Simulation summary

Formula	Space group	Functional	Formation energy [eV/atom]
In2SiSe3	P-1	r²SCAN+rVV10	-0.43
AgBiO5V	C2/c	DFT (r2SCAN)	-1.54
Ag4AlCa5	P4/mmm	DFT (r2SCAN)	-0.26
YZnZr	P4/nmm	DFT (r2SCAN)	-0.18
LiMn2O12P3	P-1	r²SCAN+U	-2.26
PbZnSiO4	Pna21	DFT (r2SCAN)	-2.17
F9MgMn2Rb3	P-3m1	r²SCAN+U	-3.21
Mg2Pt3Ti	P4/mmm	DFT (r2SCAN)	-0.94